[r²SCAN+rVV10 + harmonic transition-state theory on rescaled r²SCAN geometries and vibrations] Re (rhenium) in P63/mmc, O interstitial migration, in the fastest direction, along [001], under 1 bar of O2, as if the solution stayed dilute and no compound formed (remark: the same calculation in r2SCAN missed its lab check on diffusivities; reaching this path from the most stable site may cost more): log₁₀[Φ/(atoms m⁻¹ s⁻¹)] at 100 °C = 1.1, log₁₀[Φ/(atoms m⁻¹ s⁻¹)] at 400 °C = 8.4, log₁₀[Φ/(atoms m⁻¹ s⁻¹)] at 800 °C = 11.9
[r²SCAN+rVV10 + harmonic transition-state theory on rescaled r²SCAN geometries and vibrations] WN (tungsten mononitride) in Pm-3m, He interstitial migration, under 1 bar of He, as if the solution stayed dilute and no compound formed (remark: not checked against measurements; one saddle of the network is mostly a move of host atoms, with an assumed prefactor; a lower path may have been missed): log₁₀[Φ/(atoms m⁻¹ s⁻¹)] at 100 °C = -76.5, log₁₀[Φ/(atoms m⁻¹ s⁻¹)] at 400 °C = -35.2, log₁₀[Φ/(atoms m⁻¹ s⁻¹)] at 800 °C = -16.1
[r²SCAN+rVV10 + harmonic transition-state theory on rescaled r²SCAN geometries and vibrations] TiAl3 in I4/mmm, I migration by the interstitial mechanism, at rest I takes a site of Al and pushes that atom out, in the fastest direction, nearly isotropic, under 1 bar each of HI and H2, as if the solution stayed dilute and no compound formed (remark: not checked against measurements; the lowest interstitial has a host atom off its site, which may take a high barrier to reach; a lower, broken-up form of the interstitial isn't counted; the small cell strains the saddle, raising its energy; one saddle of the network is mostly a move of host atoms, with an assumed prefactor; a lower path may have been missed; reaching this path from the most stable site may cost more): log₁₀[Φ/(atoms m⁻¹ s⁻¹)] at 100 °C = -83.0, log₁₀[Φ/(atoms m⁻¹ s⁻¹)] at 400 °C = -38.6, log₁₀[Φ/(atoms m⁻¹ s⁻¹)] at 800 °C = -18.0
[r²SCAN+rVV10 + harmonic transition-state theory on rescaled r²SCAN geometries and vibrations] RhAl in Pm-3m, S migration by the interstitial mechanism, under 1 bar each of H2S and H2, as if the solution stayed dilute and no compound formed (remark: not checked against measurements; the small cell strains the interstitial, raising its energy; the small cell strains the saddle, raising its energy): log₁₀[Φ/(atoms m⁻¹ s⁻¹)] at 100 °C = -67.4, log₁₀[Φ/(atoms m⁻¹ s⁻¹)] at 400 °C = -28.5, log₁₀[Φ/(atoms m⁻¹ s⁻¹)] at 800 °C = -10.4
[RPBE + harmonic transition-state theory on rescaled r²SCAN geometries and vibrations] TiAl (titanium aluminide) in P4/mmm, Cl interstitial migration, in the fastest direction, along [001], under 1 bar each of HCl and H2, as if the solution stayed dilute and no compound formed (remark: not checked against measurements; run without spin, though r2SCAN would give the crystal moments): log₁₀[Φ/(atoms m⁻¹ s⁻¹)] at 100 °C = -46.8, log₁₀[Φ/(atoms m⁻¹ s⁻¹)] at 400 °C = -18.1, log₁₀[Φ/(atoms m⁻¹ s⁻¹)] at 800 °C = -4.6
[r²SCAN + harmonic transition-state theory] TaN in P-62m, O migration by the interstitial mechanism, on the way O takes a site of N and pushes that atom out, in the fastest direction, within the (001) plane, under 1 bar of O2, as if the solution stayed dilute and no compound formed (remark: not checked against measurements; a lower path may have been missed; beyond the dilute limit, so only a formal value): log₁₀[Φ/(atoms m⁻¹ s⁻¹)] at 100 °C = -17.4, log₁₀[Φ/(atoms m⁻¹ s⁻¹)] at 400 °C = -1.4, log₁₀[Φ/(atoms m⁻¹ s⁻¹)] at 800 °C = 6.1
[r²SCAN + harmonic transition-state theory] Mo3Si in Pm-3n, S migration by the interstitial mechanism, under 1 bar of S2, as if the solution stayed dilute and no compound formed (remark: not checked against measurements): log₁₀[Φ/(atoms m⁻¹ s⁻¹)] at 100 °C = -57.2, log₁₀[Φ/(atoms m⁻¹ s⁻¹)] at 400 °C = -23.7, log₁₀[Φ/(atoms m⁻¹ s⁻¹)] at 800 °C = -8.1
[r²SCAN + harmonic transition-state theory] TaC (tantalum carbide) in Fm-3m, He interstitial migration, under 1 bar of He, as if the solution stayed dilute and no compound formed (remark: not checked against measurements; the barrier differs much at the rougher settings that chose the path): log₁₀[Φ/(atoms m⁻¹ s⁻¹)] at 100 °C = -73.8, log₁₀[Φ/(atoms m⁻¹ s⁻¹)] at 400 °C = -33.7, log₁₀[Φ/(atoms m⁻¹ s⁻¹)] at 800 °C = -15.1
[RPBE + harmonic transition-state theory on rescaled r²SCAN geometries and vibrations] Ti in P63/mmc, N migration by the interstitial mechanism, in the fastest direction, within the (001) plane, under 1 bar of N2, as if the solution stayed dilute and no compound formed (remark: the same calculation in r2SCAN missed its lab check on diffusivities; beyond the dilute limit, so only a formal value): log₁₀[Φ/(atoms m⁻¹ s⁻¹)] at 100 °C = 33.4, log₁₀[Φ/(atoms m⁻¹ s⁻¹)] at 400 °C = 26.8, log₁₀[Φ/(atoms m⁻¹ s⁻¹)] at 800 °C = 23.8
[r²SCAN+rVV10 + harmonic transition-state theory on rescaled r²SCAN geometries and vibrations] NbSi2 (niobium disilicide) in P6222, O interstitial migration, in the fastest direction, within the (001) plane, under 1 bar of O2, as if the solution stayed dilute and no compound formed (remark: not checked against measurements; reaching this path from the most stable site may cost more; beyond the dilute limit, so only a formal value): log₁₀[Φ/(atoms m⁻¹ s⁻¹)] at 100 °C = 16.1, log₁₀[Φ/(atoms m⁻¹ s⁻¹)] at 400 °C = 16.5
[r²SCAN + harmonic transition-state theory] HfB2 (hafnium diboride) in P6/mmm, Cl interstitial migration, in the fastest direction, along [001], under 1 bar of Cl2, as if the solution stayed dilute and no compound formed (remark: not checked against measurements): log₁₀[Φ/(atoms m⁻¹ s⁻¹)] at 100 °C = -164.1, log₁₀[Φ/(atoms m⁻¹ s⁻¹)] at 400 °C = -83.0, log₁₀[Φ/(atoms m⁻¹ s⁻¹)] at 800 °C = -45.4
[r²SCAN + harmonic transition-state theory] Ti5Si3 (pentatitanium trisilicide) in P63/mcm, B interstitial migration, in the fastest direction, along [001], under 1 bar each of B2H6 and H2, as if the solution stayed dilute and no compound formed (remark: not checked against measurements; beyond the dilute limit, so only a formal value): log₁₀[Φ/(atoms m⁻¹ s⁻¹)] at 100 °C = 4.6, log₁₀[Φ/(atoms m⁻¹ s⁻¹)] at 400 °C = 14.8, log₁₀[Φ/(atoms m⁻¹ s⁻¹)] at 800 °C = 19.7
[PBEsol + harmonic transition-state theory on rescaled r²SCAN geometries and vibrations] WC (tungsten carbide) in P-6m2, O interstitial migration, in the fastest direction, nearly isotropic, under 1 bar of O2, as if the solution stayed dilute and no compound formed (remark: not checked against measurements; a lower path may have been missed): log₁₀[Φ/(atoms m⁻¹ s⁻¹)] at 100 °C = -48.3, log₁₀[Φ/(atoms m⁻¹ s⁻¹)] at 400 °C = -18.7, log₁₀[Φ/(atoms m⁻¹ s⁻¹)] at 800 °C = -4.9